compound & symmetry & theory & result \\
\hline
Cr₇Mn₁₆O₃₂Pd & P-1, No. 2 & hybrid DFT (HSE06) & average volume per atom 11 Å3/atom \\
B₃LaO₁₀Sr₄ & Cm, No. 8 & r2SCAN, of the electrons alone, at long wavelengths & optical anisotropy Δn 0.029; refractive index 1.731 \\